Compound  Space group  System  Functional  Remark  Result
monoclinic TaO₂ (tantalum(IV) oxide)  #14  (100) facet, O-terminated, with Ta beneath, from the bulk band edges  HSE06 hybrid DFT  -  ionisation energy 4.70 eV
PdTe₀.₇₅Sb₀.₂₅  #194  disordered solid solution  r2SCAN meta-GGA  -  mean Pd–Te NN distance 2.81 Å; mean Pd–Sb NN distance 2.77 Å
In2SbAs  I-42d  As and Sb on each other's sites, charge: 0  r²SCAN+rVV10  -  close anti-site pair energy 0.10 eV
tetragonal MgPd₄Au₃ (001)  #139  terminated by 2 Au, with 2 Pd beneath  r2SCAN meta-GGA  -  work function φ 5.28 eV
PbTeO3  P41  interstitial H  r²SCAN with HSE06 band edges  -  number of unpaired electrons in the +1 charge state 0.00; number of unpaired electrons in the 0 charge state 1; number of unpaired electrons in the -1 charge state 0.00
A-site-ordered perovskite calcium copper ruthenate (110)  -  terminated by half a plane of O, with O beneath  r2SCAN meta-GGA  -  work function φ 4.89 eV
monoclinic ordered Sr₀.₇₅Ca₀.₂₅HfO₃  #6  La incorporated on the Ca sublattice, optimal growth conditions for forming the defect  r²SCAN with HSE06 band edges  further charges may be stable  formation energy (EF = Eg/2) -1.99 eV
rock-salt zirconium mononitride  #225  migration of the Ta_Zr–Vac_Zr pair  r2SCAN meta-GGA  -  migration barrier for 3D diffusion 4.28 eV; max. ETS over solute jumps 4.28 eV
rhombohedral K₃B₆O₁₀Br  #160  native Br interstitial  HSE06 hybrid DFT  -  (+1/0) defect level above the top of the valence band 2.06 eV; donor ionization energy (+1/0) 4.59 eV; acceptor ionization energy (0/-1) 2.91 eV; (0/-1) defect level below the bottom of the conduction band 3.74 eV
Ba3TiS5  I4/mcm  -  r²SCAN+rVV10 with HSE06 band edges  -  p-type pinning energy E_pin(p) − E_VBM 0.21 eV; n-type Fermi-level limit below the conduction band edge -0.26 eV
triclinic ordered Ba₂SiTe₂.₅Se₁.₅ (100)  #1  terminated by half a plane of Se, with Ba₂SiTe₂ beneath, from the bulk band edges  r²SCAN+rVV10  -  EA 3.58 eV
monoclinic ordered Hf₀.₅Zr₀.₅O₂  #7  complex of La incorporated on the Hf sublattice and La incorporated on the Hf sublattice, compositionally ordered alloy  HSE06 hybrid DFT  the host may rearrange around La_Hf–La_Hf(+2); La_Hf–La_Hf can rearrange into a lower defect  total magnetization for charge state q = +2 2 μ_B